DFT results

Calculations on ordered MgSe0.2Te0.8 (I-4m2) (biaxial ε∥ = -1%, (001) plane) with SCAN yield a mean atomic volume of 31.7 Å³ per atom.